Simulation summary

Calculations on Bi₂GeS₅ [C2/c] with r2SCAN+rVV10 yield a density of 5.34 g/cm³, an energy above competing phases of 53 meV/atom and a cohesive energy of 3.45 eV/atom. Calculations on In₂SiF₆ [Fm3̄m] with r2SCAN+rVV10 yield a volume of 16 Å³/atom. Calculations on the (001) surface plane of K₈Pb₂O₇(O₂) [P1] with r2SCAN (remark: may be polar) yield a surface energy of 0.5 J/m2. With r2SCAN+rVV10, we obtain for the (010) surface plane of AlSi₅B₂₃ [Cm] a surface energy of 2.5 J/m2. Calculations on AlGe₅Bi₂ [R3̄m] with r2SCAN+rVV10 yield a volume of 27 Å³/atom. With r2SCAN, we obtain for NaAlH4 [I41/a] a shear modulus of 15 GPa and a Young's modulus of 36 GPa. With r2SCAN, we obtain for the (21-31) surface of Cr2N [P-31m] a surface energy of 1.9 J/m2. With r2SCAN, we obtain for Fe₅Al₆ [Immm] a bulk modulus of 129 GPa.